Simulation summary

Within DFT (r2SCAN), Sc3InN4 (C2/c) is found to have an atomic volume of 11.8 Å^3/atom.
Within DFT-PBEsol, PbSi5C6 (P3m1) (+1.6% biaxial strain in the (10-10) plane) is found to have an E(ε) − E(0) of 7.974 meV atom⁻¹ and an avg. in-plane stress (+ = tension) of 7.048 GPa.
ErAgOS (I-4m2) was studied in DFT-PBE, where its net magnetic moment μ equals 0.72 Bohr magnetons per atom.
Within DFT-PBE, Hf$_{3}$Ta$_{2}$S$_{2}$Se$_{8}$ (Cm) (-1% biaxial strain in the (010) plane) is found to have a theoretical E$_{g}$ of 0.00 eV.
NiAuIn (P3m1) was studied in DFT-PBEsol, where its theoretical E$_{g}$ equals 0.00 eV.
Within PET-OMAD-S (machine-learned potential), HfZrTi$_{2}$O$_{8}$ (Cm) is found to have an atomic volume of 13.1 Å^3/atom.
Within SevenNet-0 (machine-learned potential), AgCuSn$_{2}$ (P-3m1) is found to have a lowest zone-centre optic mode frequency (negative when imaginary) of 73.48 1/cm.
Cd$_{6}$SeS$_{2}$Te$_{3}$ (P31m) was studied in SevenNet-0 (machine-learned potential), where its formation enthalpy equals -0.53 eV atom⁻¹.
SnGe3Si2N8 (Pm) (-0.5% uniaxial strain along [100]) was studied in DFT-PBEsol, where its unit-cell parameter a equals 7.868 angstrom, its lattice parameter b equals 3.075 angstrom, its c-axis lattice parameter equals 8.039 angstrom, its mass per unit volume equals 4.908 g/cm^3, its mean nearest-neighbour distance equals 1.798 angstrom and its minimum first-shell distance around Si equals 1.703 angstrom.
Ti4S5TeSe2 (Cm) (on the lattice of Sn4S5TeSe2) was studied in HSEsol (remark: doubtful: a control may not isolate what it is meant to, or may not be quite as described), where its theoretical E$_{g}$ equals 0.63 eV.
ScYAl$_{2}$O$_{6}$ (R32) (at 1.5 GPa) was studied in DFT-PBEsol, where its unit-cell parameter a equals 5.181 angstrom, its c-axis lattice parameter equals 12.49 angstrom, its mass per unit volume equals 4.871 g/cm^3, its mean nearest-neighbour distance equals 1.926 angstrom, its minimum first-shell distance around Al equals 1.862 angstrom and its maximum distance from Al to its first-shell neighbors equals 1.901 angstrom.
Within DFT (r2SCAN), W$_{7}$Mo (P-4m2) (-1% uniaxial strain along [110]) is found to have an atomic volume of 16.1 Å^3/atom.
Within DFT-PBEsol, BaGeO$_{2}$S (P4/mmm) is found to have a mass per unit volume of 5.819 g/cm^3, a mean nearest-neighbour distance of 2.275 angstrom, a unit-cell parameter a of 4.102 angstrom, a c-axis lattice parameter of 4.648 angstrom and a mean Ge-site bond distance (CN = 4) of 2.051 angstrom.
Nb$_{2}$AsP (Cm) (-1% uniaxial strain along [001]) was studied in DFT-PBEsol, where its density of states N(E) averaged over approximately E$_{F}$ ± 0.4 eV equals 0.266 states/eV per atom, its E(ε) − E(0) equals 1.143 meV atom⁻¹ and its tension-positive uniaxial stress equals -2.237 GPa.
Within DFT (r2SCAN), Cu$_{4}$PdNiSn$_{2}$ (Pmm2) is found to have an atomic volume of 14.1 Å^3/atom.
Within AM05, CoAg$_{3}$ (R-3m) is found to have a theoretical E$_{g}$ of 0.00 eV.
Within DFT-PBEsol, InGaPSb (P3m1) (+2.4% biaxial strain in the (0001) plane, other dimensions held) (remark: without LO-TO splitting) is found to have a highest Γ-point phonon frequency of 314 1/cm.
Within DFT (LDA), rock-salt SnP (Fm-3m) is found to have an atomic volume of 20.5 Å^3/atom.
Within rigid-ion Morse (force field), Ba2ZrTiO6 (P4/mmm) (+4.5% uniaxial strain along [001], other dimensions held) (remark: doubtful) is found to have an E(ε) − E(0) of 22.71 meV atom⁻¹ and a tension-positive uniaxial stress of 10.72 GPa.
Within DFT (r2SCAN), Sr2RuNbO6 (I4/m) (+0.8% biaxial strain in the (001) plane) is found to have a density of states N(E) averaged over approximately E$_{F}$ ± 0.2 eV of 0.308 states/eV per atom, a spin polarization near the Fermi level of -99.88 %, a maximum local spin moment of 0.800 μB, an E(ε) − E(0) of 1.512 meV atom⁻¹ and an avg. in-plane stress (+ = tension) of 1.845 GPa.
Within DFT-PBE, L12 Pt$_{3}$Ga (+4.5% uniaxial strain along [001], other dimensions held) is found to have a density of states N(E) averaged over approximately E$_{F}$ ± 0.2 eV of 0.750 states/eV per atom, a Fermi velocity averaged over the Fermi surface of 3.216 10⁵ m/s and a tension-positive uniaxial stress of 11.80 GPa.
Within PET-OMAD-S (machine-learned potential), Li$_{2}$HgSn (F-43m) (remark: without LO-TO splitting) is found to have a highest Γ-point phonon frequency of 279 1/cm.
Within DFT-PBE, Cu$_{3}$SbSe$_{4}$ (R3m) (at 3 GPa) is found to have a density of states N(E) averaged over approximately E$_{F}$ ± 0.2 eV of 0.556 states/eV per atom.
Experimentally, unstrained Mg3Sb2 (P-3m1) has a density of 4.088 g/cm³ (298 K). Experimentally, unstrained Mg3Sb2 (α, P-3m1) has a = 4.568, c = 7.229 Å. Mg3Sb2 (P-3m1) (-0.5% biaxial strain in the (11-20) plane) was studied in DFT (r2SCAN), where its unit-cell parameter a equals 4.554 angstrom, its c-axis lattice parameter equals 7.208 angstrom, its mass per unit volume equals 4.040 g/cm^3, its mean nearest-neighbour distance equals 2.872 angstrom, its minimum first-shell distance around Sb equals 2.816 angstrom and its maximum distance from Sb to its first-shell neighbors equals 3.112 angstrom.